Calculated properties

Crystal	Symmetry	Method	Result
Ni2Rh9Cu intermetallic	P4/mmm, No. 123	DFT (r2SCAN)	average Ni Bader charge 0.29 e; average Rh Bader charge -0.09 e; average Cu Bader charge 0.25 e
AgAu2Zn	Immm	DFT (r2SCAN)	Drude plasma energy ħΩ_p 8.07 eV; √⟨v_F²⟩ 12.0 ×10⁵ m/s; ρλ 9.47 ×10⁻¹⁶ Ω m²; minimum unscreened plasma frequency 7.76 eV; Drude plasma energy (maximum over directions) 8.51 eV; ρ_0λ along the best axis 8.79 ×10⁻¹⁶ Ω m²
ordered W0.0625Mo0.9375	Cmmm, No. 65	DFT (r2SCAN)	W 5d PDOS at E_F (states/eV/W atom) 0.38; Mo 4d PDOS at E_F (states/eV/Mo atom) 0.47
CaMn2O12Si4	P1, No. 1	r²SCAN+U	average Ca Bader charge 1.63 e; average Mn Bader charge 1.92 e; average Si Bader charge 3.33 e; average O Bader charge -1.57 e
Cs2Pd3Po4	Fmmm, No. 69	r²SCAN+rVV10	E_hull 0.0 meV per atom; energy of cohesion 3.32 eV per atom; mass density 7.64 g/cm³; formation energy with SOC -0.505 eV per atom
NaFe(SO4)F·2H2O	P21/m	hybrid DFT (HSE06)	calculated E_gap 4.30 eV
potassium bismuth telluride K8Bi2Te	Immm, No. 71	r²SCAN+rVV10	atomic volume 40.6 Å^3/atom
Ba5V3O12Cl	P63/m	r²SCAN shifted to the HSE06 gap	long-wavelength refractive index 1.88; ε_inf 3.54; real refractive index (589 nm) 1.92; optical birefringence (λ → ∞) 0.005; birefringence value (Δn) at λ = 589 nm 0.004; V-number 35
Zr3Ni12Ga intermetallic	P4/mmm, No. 123	DFT (r2SCAN)	electric field gradient V_zz at Ga -0.45 ×10²¹ V/m²; η of the EFG at Ga 0.00; modulus of the gallium nuclear quadrupole coupling e²Qq/h 1.84 MHz; highest nuclear quadrupole resonance frequency of gallium 0.922 MHz
Y2MgAl2 intermetallic	Cmmm, No. 65	DFT (r2SCAN)	small-sphere absorption in water over the 400–700 nm range 19 μm²/μm³; small-sphere absorption in water over the 700–1350 nm range 4.7 μm²/μm³
V3AuN	Imma	DFT (r2SCAN)	number of electrons in occupied 3d states per V atom 3.8; mean energy of the filled vanadium 3d states measured from the Fermi level -2.09 eV; number of electrons in occupied 5d states per Au atom 9.5; mean energy of the filled gold 5d states measured from the Fermi level -5.40 eV; number of electrons in occupied 2p states per N atom 4.1; mean energy of the filled nitrogen 2p states measured from the Fermi level -6.24 eV
ordered Cr3Ga0.5Al0.5	Pm-3, No. 200	DFT (r2SCAN)	bulk modulus B 90 GPa